{"compound": "cubic MnIr₇ intermetallic", "space_group": "Fm3̄m, No. 225", "method": "r²SCAN", "surface energy of the lowest termination of the easiest face [J/m²]": 2.40, "work function of the lowest termination of the easiest face [eV]": 5.51}
{"compound": "GdCuZn2", "space_group": "Cmcm", "method": "r²SCAN", "surface energy of the lowest termination of the easiest face [J/m²]": 1.13}
{"compound": "monoclinic Zr₄N₅ (zirconium nitride)", "space_group": "C2/m, No. 12", "method": "r²SCAN", "surface energy of the lowest termination of the easiest face [J/m²]": 1.29, "work function of the lowest termination of the easiest face [eV]": 3.17}
{"compound": "tetragonal Y₅BSe₄", "space_group": "I4/m, No. 87", "method": "r²SCAN+rVV10", "surface energy of the lowest termination of the easiest face [J/m²]": 0.80, "work function of the lowest termination of the easiest face [eV]": 2.75}
{"compound": "rhombohedral Y₂MoRu₃ intermetallic", "space_group": "R3̄m, No. 166", "method": "r²SCAN+rVV10", "surface energy of the lowest termination of the easiest face [J/m²]": 1.66}
{"compound": "tetragonal Zr₅Ge₄ (zirconium germanide)", "space_group": "P4₁2₁2, No. 92", "method": "r²SCAN", "surface energy of the lowest termination of the easiest face [J/m²]": 1.58, "work function of the lowest termination of the easiest face [eV]": 3.73}
{"compound": "rhombohedral YScO₂ (yttrium scandium oxide)", "space_group": "R3̄m, No. 166", "method": "r²SCAN", "surface energy of the lowest termination of the easiest face [J/m²]": 0.91, "work function of the lowest termination of the easiest face [eV]": 2.34}
{"compound": "orthorhombic La₃Zn₂Sn₂ intermetallic", "space_group": "Immm, No. 71", "method": "r²SCAN+rVV10", "surface energy of the lowest termination of the easiest face [J/m²]": 0.74, "work function of the lowest termination of the easiest face [eV]": 2.42}
{"compound": "cubic BaTaO₃ (barium tantalum oxide)", "space_group": "Pm3̄m, No. 221", "method": "r²SCAN", "surface energy of the lowest termination of the easiest face [J/m²]": 0.50, "work function of the lowest termination of the easiest face [eV]": 1.51}
{"compound": "orthorhombic BaRhSb₂ (barium rhodium antimonide)", "space_group": "Cmcm, No. 63", "method": "r²SCAN", "surface energy of the lowest termination of the easiest face [J/m²]": 0.52, "work function of the lowest termination of the easiest face [eV]": 4.54}
{"compound": "TaSe4", "space_group": "P4/mcc", "method": "r²SCAN+rVV10", "surface energy of the lowest termination of the easiest face [J/m²]": 0.20, "work function of the lowest termination of the easiest face [eV]": 5.19}
{"compound": "tetragonal NbMnPd₆ intermetallic", "space_group": "P4/mmm, No. 123", "method": "r²SCAN", "surface energy of the lowest termination of the easiest face [J/m²]": 1.50, "work function of the lowest termination of the easiest face [eV]": 4.42}
{"compound": "orthorhombic Sc₃GaC₃ (scandium gallium carbide)", "space_group": "Pmma, No. 51", "method": "r²SCAN+rVV10", "surface energy of the lowest termination of the easiest face [J/m²]": 1.36, "work function of the lowest termination of the easiest face [eV]": 3.28}
{"compound": "Sb8S3", "space_group": "R-3m", "method": "r²SCAN+rVV10", "surface energy of the lowest termination of the easiest face [J/m²]": 0.25, "work function of the lowest termination of the easiest face [eV]": 4.24}
{"compound": "cubic CaLa₁₂Ni₆ intermetallic", "space_group": "Im3̄, No. 204", "method": "r²SCAN", "surface energy of the lowest termination of the easiest face [J/m²]": 0.65}
{"compound": "Sc3Ga", "space_group": "P63/mmc", "method": "r²SCAN", "surface energy of the lowest termination of the easiest face [J/m²]": 1.24, "work function of the lowest termination of the easiest face [eV]": 3.49}
{"compound": "rhombohedral Li₃Sc₅S₈ (lithium scandium sulfide)", "space_group": "R3̄m, No. 166", "method": "r²SCAN+rVV10", "surface energy of the lowest termination of the easiest face [J/m²]": 0.65, "work function of the lowest termination of the easiest face [eV]": 3.43}
{"compound": "δ-hafnium nitride", "method": "r²SCAN", "surface energy of the lowest termination of the easiest face [J/m²]": 1.61, "work function of the lowest termination of the easiest face [eV]": 2.10}
{"compound": "tetragonal MnGaAl₂ intermetallic", "space_group": "I4/mmm, No. 139", "method": "r²SCAN", "surface energy of the lowest termination of the easiest face [J/m²]": 0.87, "work function of the lowest termination of the easiest face [eV]": 4.26}
{"compound": "tetragonal TiAl₂Si (titanium aluminum silicide)", "space_group": "I4/mmm, No. 139", "method": "r²SCAN", "surface energy of the lowest termination of the easiest face [J/m²]": 1.28, "work function of the lowest termination of the easiest face [eV]": 4.26}
{"compound": "monoclinic RbCu₂Sb₂ (rubidium copper antimonide)", "space_group": "C2/m, No. 12", "method": "r²SCAN+rVV10", "surface energy of the lowest termination of the easiest face [J/m²]": 0.42, "work function of the lowest termination of the easiest face [eV]": 1.53}
{"compound": "tetragonal ScCuGa₅ intermetallic", "space_group": "P4/mmm, No. 123", "method": "r²SCAN", "surface energy of the lowest termination of the easiest face [J/m²]": 0.75, "work function of the lowest termination of the easiest face [eV]": 4.34}
{"compound": "hexagonal Zr₅Sb₃S", "space_group": "P6₃/mcm, No. 193", "method": "r²SCAN+rVV10", "surface energy of the lowest termination of the easiest face [J/m²]": 0.78, "work function of the lowest termination of the easiest face [eV]": 4.43}
{"compound": "ZrNb3C4", "space_group": "R-3m", "method": "r²SCAN+rVV10", "surface energy of the lowest termination of the easiest face [J/m²]": 1.90, "work function of the lowest termination of the easiest face [eV]": 3.55}
{"compound": "tetragonal BaGe₂P₂", "space_group": "P4₂mc, No. 105", "method": "r²SCAN+rVV10", "surface energy of the lowest termination of the easiest face [J/m²]": 0.83}
{"compound": "rock-salt scandium monosulfide", "method": "r²SCAN", "surface energy of the lowest termination of the easiest face [J/m²]": 0.58, "work function of the lowest termination of the easiest face [eV]": 2.76}
{"compound": "triclinic copper(II) hexafluorotitanate", "space_group": "P1̄, No. 2", "method": "r²SCAN+rVV10", "surface energy of the lowest termination of the easiest face [J/m²]": 0.32}
{"compound": "rhombohedral Ti₃N₂ (titanium nitride)", "space_group": "R3̄c, No. 167", "method": "r²SCAN", "surface energy of the lowest termination of the easiest face [J/m²]": 2.17, "work function of the lowest termination of the easiest face [eV]": 3.42}
{"compound": "MAX-phase Zr₂InN", "method": "r²SCAN+rVV10", "surface energy of the lowest termination of the easiest face [J/m²]": 1.72, "work function of the lowest termination of the easiest face [eV]": 3.76}
{"compound": "tetragonal Sc₂Au₂Sn intermetallic", "space_group": "P4/mbm, No. 127", "method": "r²SCAN", "surface energy of the lowest termination of the easiest face [J/m²]": 1.19}
{"compound": "LaNi3B", "space_group": "Imma", "method": "r²SCAN", "surface energy of the lowest termination of the easiest face [J/m²]": 1.03, "work function of the lowest termination of the easiest face [eV]": 2.84}
{"compound": "cubic Y₆In₂O (yttrium indium oxide)", "space_group": "Fm3̄m, No. 225", "method": "r²SCAN", "surface energy of the lowest termination of the easiest face [J/m²]": 0.85, "work function of the lowest termination of the easiest face [eV]": 3.45}